Compound & Symmetry & System & Theory & Result & experiment \\
\hline
Sc$_5$Se$_4$ & R-3m, #166 & (10-11) surface plane & PBEsol & WF 3.70 eV & - \\
Bi$_2$MnO$_4$ & P2$_1$/c, #14 & - & r²SCAN+U & density 7.82 g/cm³; energy above the lowest-energy combination of other phases 16 meV atom⁻¹ & - \\
cadmium titanium oxide (CdTiO$_3$) & Pnma, #62 & - & r2SCAN & bulk modulus B$_0$ 211 GPa & bulk modulus = 212 GPa (perovskite, adiabatic aggregate value) \\
AsSbSe$_3$ & P2$_1$/c, #14 & - & HSE06 & calculated E$_{gap}$ 1.71 eV & - \\
Gd$_3$InO$_6$ & R-3, #148 & - & r2SCAN & maximum atomic magnetic moment μ$_{max}$ 6.84 Bohr magnetons; saturation magnetization 0.00 T; E(lowest non-FM order) − E(FM) -3 meV per magnetic atom & - \\
MgTi4N5 & I4/m & - & r2SCAN & density 5.00 g/cm³; energy above the lowest-energy combination of other phases -2 meV atom⁻¹; cohesive energy 6.25 eV atom⁻¹; DOS(E$_F$) 0.26 per eV per atom & - \\
MgSi7C7 & P3m1 & - & HSE06 & mean atomic volume 10.6 Å³/atom & - \\
Ba3Y4O9 & R3 & (10-17) surface & r2SCAN & surface energy per unit area 1.07 J m⁻² & - \\